Ca2ZrPt4Ga3 intermetallic (P-4m2) was studied in r2SCAN, where its maximum ρλ over the transport axes equals 59.5 ×10⁻¹⁶ Ω m².
Within r2SCAN, Ti2VMo3 intermetallic (Cmmm) is found to have a DOS at the Fermi level of 1.45 per eV per atom.
Within r2SCAN, PdAlCrO6 (palladium aluminum chromium oxide) (P42nm) is found to have an antiferromagnetic ordering temperature of 14 K, a mean-field ordering temperature of 25 K, a paramagnetic Curie–Weiss temperature of -5.5 K, a bandwidth of the spin-wave dispersion of 30 meV, a max. magnon speed of 3.9 km s⁻¹ and a minimum magnon velocity v_min of 2.9 km s⁻¹.
Within r2SCAN, La2MoO6 (P21/c) is found to have a La 5d orbital occupancy per atom of 1.1, a normalized first moment of the occupied La 5d projected density of states about the VBM of -2.52 eV, a La 4f orbital occupancy per atom of 0.2, a normalized first moment of the occupied La 4f projected density of states about the VBM of -1.49 eV, a Mo 4d orbital occupancy per atom of 3.3 and a normalized first moment of the occupied Mo 4d projected density of states about the VBM of -4.03 eV.